Computed values

formula; symmetry; case; method; result
CuScCl2Br2; Cm; -; PBE+D3(BJ); formation energy from the elements -1.5 eV atom⁻¹
calcium zirconate; Cm, monoclinic; (010) biaxial strain, ε∥ = -2.4%, ε⊥ = 0; DFT (PBE); "total energy per atom referenced to zero strain 13.06 meV per atom; mean in-plane stress σ∥ (positive = tensile) -6.677 GPa"